DFT results

| Compound | Symmetry | Case | Theory | Remark | Oxygen adsorption energy ΔE_ads per adatom (referenced to ½ O₂, negative if favorable, without zero-point correction) [eV] |
|---|---|---|---|---|---|
| CoSi | P213 | free-standing 1.75 nm thick (100) film, 32 atomic layers, both faces Co/Si-terminated and cut 0.87 Å above the next Co/Si layer, with 5.2 O atoms/nm² adsorbed in an ordered layer on the top face | PBEsol on rescaled r²SCAN geometries | not checked against measurements | -2.73 |
| CuAl2 | I4/mcm | free-standing 0.8 nm thick (100) film, 8 atomic layers, both faces Al-terminated and cut 1.09 Å above the next Al layer, with 3.5 O atoms/nm² adsorbed in an ordered layer on the top face | RPBE on rescaled r²SCAN geometries | not checked against measurements; partly reconstructed from the ideal cut | -3.75 |